Computed values

crystal & space group & case & method & remark & result \\
\hline
Cd4Se3Te & Pm & neutral H interstitial, 32-atom cell, from the pure elements & rev-vdW-DF2 & doubtful: it includes the strain energy of another functional's geometry & defect formation enthalpy ΔHf 1.79 eV \\
Tl5BiSe4 & C2/m & (100) slab, thickness t = 8.4 Å & SevenNet-0 (machine-learned potential) & - & surface formation energy 0.02 J/m^2 \\
LaCrF6 & Fm-3m & - & PBEsol+U & doubtful & hole effective mass (harmonic mean over directions) 6.071 mₑ \\
HfVS2Se2 & - & Bi substituting for V in a sheet, 1 in 6 & SevenNet-0 (machine-learned potential) & - & substitutional energy 1.49 eV \\
Pt2AgSn4 & R-3m & O_i^{0} defect, relative to the pure elements, supercell of 28 atoms & HSE & doubtful: it includes the strain energy of another functional's geometry & defect formation enthalpy ΔHf -0.84 eV \\
MgHfIr2 & Fm-3m & - & r²SCAN & - & volume per atom 15.9 Å3/atom \\
TaVMoC2 & R3m & (11-20) slab, thickness t = 9.1 Å & r2SCAN+SOC & - & N(E) within ~0.2 eV of EF 0.619 states/eV per atom \\
Pt12Ni3Cu & P4/mmm & Ag substituting for Pt (site 3 of 5), 8.33% Ag & LDA (VWN) & - & N(E) within ~0.4 eV of EF 1.327 states/eV per atom; electron spin polarization in an energy window around EF -16.67 %; highest spin magnetic moment among all atomic sites 0.546 Bohr magnetons \\
L12 TiPt3 & - & - & DFT-LDA & - & N(E) within ~0.4 eV of EF 0.832 states/eV per atom \\
ordered ZrBr0.5Cl1.5I2 & P1 & - & r2SCAN+D3(BJ) & - & formation enthalpy -1.70 eV per atom \\
Ag2GaBO4 & I-4 & (100) slab, thickness t = 7.3 Å & GGA-PBEsol & - & theoretical E_gap 0.89 eV \\
LaAg6Al6 & C2/m & neutral Al-on-Ag antisite (site 1 of 3), 26-atom cell, from the pure elements & PET-OMat-S (machine-learned potential) & - & defect formation enthalpy ΔHf 0.06 eV \\
ilmenite-type zinc metasilicate & - & Ni_Zn defect, 1 out of 8 & r2SCAN+rVV10 & - & substitutional energy 1.00 eV \\
TiS3 & - & neutral Ti-on-S antisite (3-fold site) in a sheet, 32-atom cell, Ti-rich & GGA-PBEsol & - & defect formation enthalpy ΔHf -1.84 eV \\
Sc3Ni2Ga & P4/mmm & Co_Ni defect, 1 out of 8 & HSE & - & substitutional energy 0.81 eV \\
CaIn2Ir4Ge4 & I-42m & (001) surface, 13.1 Å film & vdW-DF3-opt1 & - & work function Φ 5.03 eV \\
AgCu5Zn4 & P4/mmm & - & DFT-LDA & - & N(E) within ~0.2 eV of EF 0.261 states/eV per atom \\
L12 PdCu3 & - & - & BEEF-vdW & - & N(E) within ~0.4 eV of EF 0.355 states/eV per atom \\
LiNbO3-type magnesium metatitanate & - & (11-20) slab, thickness t = 5.1 Å & LDA+U & - & ionization potential (IP) 6.59 eV \\
CaPdO3 & Cmcm & V_O^{0} defect (4-fold site), relative to the pure elements, supercell of 30 atoms & GGA-PBEsol & - & defect formation enthalpy ΔHf 2.19 eV \\
Rh2NiGa3 & P4/mmm & Sn_Ga defect (14-fold site), 1 out of 12 & r²SCAN & - & unit-cell edge length a 2.971 Å; length of lattice vector c 9.046 Å; mean dopant–neighbour distance over the 14 closest atoms 2.794 Å; relative change in volume per atom 2.252 % \\
ZrAg2In & P4mm & Ag_In^{0} defect, relative to the pure elements, supercell of 32 atoms & PET-OMat-S (machine-learned potential) & - & defect formation enthalpy ΔHf 0.33 eV \\
ordered Hg0.5Zn0.5S0.75Se0.25 & Cm & - & HSE & - & unit-cell edge length a 15.02 Å; lattice parameter b 4.044 Å; length of lattice vector c 7.037 Å; theoretical density 6.210 g/cc; mean distance to the closest neighbouring atom 2.420 Å; ∠(a, c) of the conventional cell 117.8 ° \\
Zr3Nb2Sn3 & P6_3/mcm & In_Sn defect, 1 out of 12 & mBEEF & - & N(E) within ~0.4 eV of EF 0.633 states/eV per atom \\
FeZn & P4/mmm & (110) slab, thickness t = 7.1 Å & r²SCAN & - & surface formation energy 1.83 J/m^2 \\
Y3ScAg2 & P4/mmm & (101) surface, 6.8 Å film & mBEEF & doubtful: it includes the strain energy of another functional's geometry & surface formation energy 1.03 J/m^2 \\
manganese difluoride (MnF2) & Pbcn & H_i^{0} defect, F-rich case, periodic cell with 24 atoms & r2SCAN+rVV10 & doubtful: it includes the strain energy of another functional's geometry & defect formation enthalpy ΔHf 2.04 eV \\
Y2Sc5GaN8 & C222 & neutral N vacancy (next to 1 Ga, 4 Sc and 1 Y), 32-atom cell, from the pure elements & r²SCAN & - & defect formation enthalpy ΔHf 3.05 eV \\
TiNb4 & C2/m & (100) slab, thickness t = 6.7 Å & WC & doubtful: it includes the strain energy of another functional's geometry & surface formation energy 2.59 J/m^2 \\
Sr2B2S5 & P1 & P_S defect (site 5 of 5), 1 out of 20 & BEEF-vdW & doubtful: it includes the strain energy of another functional's geometry & substitutional energy 2.69 eV \\
ordered Hg0.75Zn0.25S & Cm & - & GGA-PBEsol & - & volume per atom 23.7 Å3/atom \\
Zr3ZnN & Cmcm & V_Zr^{0} defect (14-fold site), relative to the pure elements, supercell of 30 atoms & GGA-PBEsol & - & defect formation enthalpy ΔHf 3.71 eV \\